Simulation summary

Al4As3Ga2P3 (P3m1)
functional: PET-OMAD-S (machine-learned potential)
GH: 38.49 GPa
Young's modulus (Voigt–Reuss–Hill average): 98.03 GPa
elastic stiffness coefficient c11: 128.7 GPa
elastic stiffness coefficient c12: 52.40 GPa
elastic stiffness coefficient c13: 34.10 GPa
elastic stiffness coefficient c33: 150.4 GPa

CaSe2Y (P4/mmm)
functional: PBEsol
θD^el: 335.1 K

hexagonal diamond Sn (P63/mmc)
functional: GFN1-xTB (tight binding)
lowest ω_opt(Γ) (< 0 if imaginary): 22.23 cm⁻¹

Ag2MnPbTe4 (I-42m), same cell size and shape as Ag2HgPbTe4
functional: r2SCAN
total magnetic moment per atom: 0.5 Bohr magnetons per atom

Mg2Sn2Sr (I4/mmm), +1.2% [110] uniaxial strain
functional: MACE-MPA-0 (machine-learned potential)
remark: without LO-TO splitting
maximum zone-center phonon frequency (no LO-TO splitting): 223 cm⁻¹

CsRbHOCl (P1)
functional: r2SCAN
remark: doubtful: the cell may not be fully relaxed; without LO-TO splitting
maximum zone-center phonon frequency (no LO-TO splitting): 3781 cm⁻¹

BaRbSb (F-43m)
functional: SCAN0
calculated direct band gap: 2.558 eV

Ca4Zn (I4/m)
functional: HSEsol
average volume per atom: 35 Å³/atom

GaHfMo (I4mm)
functional: HSE06
average volume per atom: 17 Å³/atom

CuGe2La2Pd (P-6m2), under 6 GPa
functional: MACE-MPA-0 (machine-learned potential)
average volume per atom: 21 Å³/atom

Ga2Al2As3Bi (Fmm2)
functional: r2SCAN
average volume per atom: 25 Å³/atom

Lu3O12Sc3Ta (R3)
functional: PBEsol
S-wave velocity of the polycrystalline material: 3.004 km s⁻¹
θD^el: 439.0 K

Ti2MnVPt4 (Cmmm)
functional: SevenNet-l3i5 (machine-learned potential)
remark: without LO-TO splitting
maximum zone-center phonon frequency (no LO-TO splitting): 224 cm⁻¹

CaAg3Ga2 (P6/mmm)
functional: r2SCAN
density of states within about 0.2 eV of the Fermi energy: 0.393 states/eV per atom
Drude ħω_p (rms average over x, y and z): 5.617 eV
in-plane Drude plasma frequency: 4.720 eV
unscreened plasma frequency along c: 7.079 eV
bulk resistivity × MFP, directional mean: 13.47 10⁻¹⁶ Ω m²
bulk resistivity × MFP, basal plane: 16.05 10⁻¹⁶ Ω m²

Ca4OS3 (Pmn21), +1.2% shear strain between [100] and [010]
functional: PET-MAD-S 1.6 (machine-learned potential)
lowest ω_opt(Γ) (< 0 if imaginary): 50.65 cm⁻¹

Hg3Ni2Zr (P6/mmm)
functional: HSE03
density of states within about 0.2 eV of the Fermi energy: 0.569 states/eV per atom

Mg2Sb2SeS3I2 (Cm)
functional: PBEsol
bulk modulus: 39 GPa

AlSbV6 (Pm-3)
functional: r2SCAN
volumetric mass density: 6.608 g cm⁻³
avg. NN distance rNN: 2.413 angstrom
cell length a: 4.851 angstrom
avg. NN distance at the Sb site (12 neighbors): 2.738 angstrom

HgPb3S2Te2 (P3m1)
functional: PET-OMat-S (machine-learned potential)
average volume per atom: 39 Å³/atom

BeHgS2 (R3m)
functional: HSE06
calculated band gap Eg: 1.8 eV

Ba2O7P2 (C2/m)
functional: HSE06+BSE
exciton binding energy (lowest direct state): 1.019 eV
589 nm refractive index with excitonic contributions included: 1.730

HfSi2TaW2 (Fmm2)
functional: PBEsol
bulk modulus: 232 GPa

O4SiTi (I-4), biaxially strained by -1.5% in the (001) plane
functional: LDA
remark: doubtful: the cell's symmetry or starting geometry may have kept it from a lower structure
energy relative to the unstrained structure: 2.485 meV/atom
⟨σ∥⟩ (tension positive): -1.379 GPa

CdGeN2 (I-4m2)
functional: PET-OMat-S (machine-learned potential)
remark: without LO-TO splitting
maximum zone-center phonon frequency (no LO-TO splitting): 912 cm⁻¹